With HSE06 on r2SCAN+rVV10 geometries, we obtain for the 180° ferroelectric domain wall on (110) in tetragonal KNbO₃ (-2% in-plane biaxial strain, polar axis out of plane) (remark: not checked against measurements) a calculated band gap (of a single domain, on the supercell's k-mesh) of 3.1 eV, a calculated band gap (with the walls, on the supercell's k-mesh) of 3.1 eV, a valence band edge relative to a single domain's of 0.00 eV and a conduction band edge relative to a single domain's of -0.01 eV.
Calculations on the reaction OH* + Hacac → acac* + H2O (Hacac = acetylacetone (enol)) on SiOCH, modeled as methylated amorphous SiO₂ with 2.8 Si-CH₃ and 1.4 OH per nm² (at a gas pressure of 10 Pa, in a 1.45 nm² simulation cell) with transition-state theory on optB88-vdW//r2SCAN+rVV10 (remark: r2SCAN+rVV10 missed its lab check on sticking probabilities; a higher saddle may lie on the way; a lower path may exist; one patch of a glass that a learned potential made; the slab may have a lower form) yield a Arrhenius activation energy of the reaction from the adsorbed state (250 °C) of 1.40 eV, a log10 of the rate constant of the reaction from the adsorbed state in s⁻¹ (250 °C) of -1.4, a log10 of the reverse rate constant in s⁻¹ (250 °C) of 8.1 and a log10 of the reaction probability per collision (250 °C) of -10.3.
Calculations on an O atom (of a hydroxyl; neighbours Ga at 1.93 Å (which has 4 O), In at 2.28 Å (6 O); H at 1.010 Å; 1.01 Å from the defect) at interstitial H (charge +1; as a hydroxyl; nearest metals Ga at 2.4 Å, In at 2.7 Å, Ga at 2.8 Å, In at 2.8 Å and In at 2.8 Å) in amorphous mixed oxide of indium, gallium and zinc in the atomic proportions 4:2:3 with HSE06 ΔSCF on r2SCAN geometries (remark: a learned potential made the glass; without the cell's charged background, about 0.2 eV higher per unit of positive charge) yield a core-level O 1s binding-energy shift (relative to its element's mean in the defect-free film) of 1.51 eV.
With RPBE//rev-vdW-DF2, we obtain for the reaction Ti(C6H6)2(g) + 3/2 [Al(N(CH3)2)3]2(g) → Al3Ti(s) + 2 C6H6(g) + 9 CH3NCH2(g) + 9/2 H2(g) (remark: this method missed its lab check, putting depositions too far uphill) an electronic reaction energy of 9.77 eV, a reaction free energy with each gas at 1 bar (200 °C) of -1.50 eV, a reaction free energy with each gas at 1 bar (300 °C) of -3.50 eV and a reaction free energy with each gas at 1 bar (400 °C) of -5.50 eV.